Computed values

Q: What does DFT-PBE give for MnCoCuAl (space group No. 99) (remark: not the ground state)?
A: The enthalpy of formation is -0.16 eV/atom.

Q: What does DFT-PBE give for a (110)-oriented surface of MoNiSi (space group No. 216) (film 4.0 angstroms in thickness)?
A: The net magnetic moment μ is 0.00 Bohr magnetons per atom.

Q: What does DFT (r2SCAN) give for a (001)-oriented surface of PaC$_{2}$ (space group No. 139) (film 15.2 angstroms in thickness)?
A: The workfunction is 4.39 eV.

Task: estimate the r2SCAN+rVV10 result for a (11$\bar{2}$0)-oriented surface of LiNiOS (space group No. 156) (film 6.0 angstroms in thickness).
Answer: surface energy 0.58 J m-2

Q: What does DFT-PBEsol give for a $\mathrm{Cl_{Se}}$ center in ordered Mg$_{0.5}$Cd$_{0.5}$Se (space group No. 122) (substituted fraction x = 1/16)?
A: The a is 6.042 Å, the unit cell dimension c is 12.05 Å, the mean dopant-site bond length (CN = 4) is 2.742 Å and the volumetric strain based on volume per atom is 1.194 %.

Q: What does PBE+D3 give for InSbTe$_{3}$ (space group No. 160) (remark: doubtful)?
A: The density of electronic states g(E) within roughly 0.2 eV on either side of the Fermi level is 0.170 states/eV per atom.

Task: estimate the DFT-PBE result for a $\mathrm{Ag_{Ge}}$ center in Si$_{2}$GeO$_{6}$ (space group No. 5) (substituted fraction x = 1/4).
Answer: ΔE$_{sub}$ 8.27 eV

Task: estimate the DFT-PBEsol result for a sheet of Bi$_{3}$SbSe$_{6}$.
Answer: avg. NN distance r$_{NN}$ 2.845 Å, out-of-plane distance between the outermost atoms 6.966 Å, a 4.082 Å, lattice parameter b 7.080 Å and average distance between Se and its 3 nearest neighbours 2.891 Å

Q: What does DFT-PBEsol give for Al$_{4}$In$_{2}$P$_{2}$As$_{3}$Sb (space group No. 8)?
A: The hole effective mass m$_{h}$* harmonically averaged over directions is 0.191 m0 and the energy relative to the composition-weighted average of In$_{6}$P$_{2}$As$_{3}$Sb and Al$_{6}$P$_{2}$As$_{3}$Sb in their Cm forms is 9.635 meV/atom.

Task: estimate the PET-OMAD-S (machine-learned potential) result for Pb$_{3}$SiGe$_{4}$ (space group No. 215).
Answer: VRH shear modulus G 16.67 GPa, polycrystalline Young's modulus (Hill) 44.66 GPa, maximum zone-centre vibrational frequency of the computational cell 313.6 cm-1 and energy relative to the composition-weighted average of SiGe and PbGe in their F$\bar{4}$3m forms 40.59 meV/atom

Q: What does MACE-MPA-0 (machine-learned potential) give for a $\mathrm{Cu_{i}}^{0}$ center in antifluorite Mg$_{2}$Si (Si-rich environment, 24 atoms per supercell)?
A: The defect formation enthalpy ΔH$_{f}$ is 0.71 eV.

Q: What does WC give for KAuO2 (space group P21/c)?
A: The electron band mass is 0.81 m0.

Q: What does SevenNet-l3i5+D3(BJ) (machine-learned potential) give for KNaSe (space group No. 216)?
A: The VRH shear modulus G is 5.77 GPa, the polycrystalline Young's modulus (Hill) is 15.90 GPa and the energy relative to the composition-weighted average of K$_{2}$Se and Na$_{2}$Se in their Fm$\bar{3}$m forms is 58.76 meV/atom.

Q: What does DFT-PBEsol give for Al$_{4}$SbPAs$_{2}$ (space group No. 6) (remark: doubtful)?
A: The ε$_{∞}$ (isotropic average) is 10.07.

Task: estimate the DFT-PBE result for a $\mathrm{v_{Te}}^{0}$ center (site 2 of 3) in Cd$_{5}$HgS$_{3}$Te$_{3}$ (space group No. 6) (calculated in a cell of 24 atoms).
Answer: mean radial shift ⟨Δr⟩ of the defect's first neighbours (negative if inward) -0.145 Å and greatest distance moved by any host atom 0.805 Å

Task: estimate the PET-OMAD-S (machine-learned potential) result for a $\mathrm{Te_{Se}}^{0}$ center in SnWS$_{2}$TeSe (space group No. 156) (pure-element reservoirs, 24-atom supercell) (remark: doubtful: it includes the strain energy of another functional's geometry).
Answer: defect formation enthalpy ΔH$_{f}$ 0.85 eV